Calculated properties

| Formula | Space group | Case | Theory | Remark | WF [eV] |
|---|---|---|---|---|---|
| NiPSe3 | C2/m | 2D form, thickness of 2 layers | GAM | not the ground state | 4.93 |
| Ni5Ge | Cmmm | (010) surface, 15.5 Å film | HSE06 | doubtful: the cells may be in different spin or electronic states, so their differences needn't come from the stated change | 4.64 |
| Mg3Y4Ru2 | P2/m | (110) surface, 6.8 Å film | HSE06 | - | 2.90 |
| Mn2FeCo (100) surface | I4/mmm | 6.9 Å slab | HSE06 | doubtful | 3.77 |
| Mn3Fe4 | I4/mmm | (001) surface, 9.8 Å film | r²SCAN | - | 3.60 |
| ScIr2Ga4 (0001) surface | R-3m | 13.8 Å slab | r²SCAN+D3(BJ)+SOC | - | 4.24 |
| RuIr2Co2 | - | (0001)-oriented slab, approximately 10 Å thick, indexed in the ordered unit cell, with Ag on the outermost Ir sites | optB86b-vdW | - | 4.79 |
| TiMo2Al2 (100) surface | P4/mbm | 10.1 Å slab | PBEsol | - | 4.34 |
| MnCo5Ga2 (100) surface | I4/mmm | 6.0 Å slab | PBEsol | - | 4.86 |
| TiCo2NiSi2 (100) surface | Pmn21 | 5.4 Å slab | LDA | - | 4.81 |
| CeZn2Al2 (100) surface | I4/mmm | 6.2 Å slab | r²SCAN | doubtful: the cell isn't fully relaxed | 3.97 |
| ScZr4Ru5 (110) surface | P4/mmm | 4.6 Å slab | PBEsol | - | 4.11 |